[revPBE] andradite garnet Ca3Fe2O12Si3: spin magnetic moment μS on the iron atom = 3.87 Bohr magnetons
[BLYP] C3Fe7 (Pnma): spin magnetic moment μS on the iron atom = 1.90 Bohr magnetons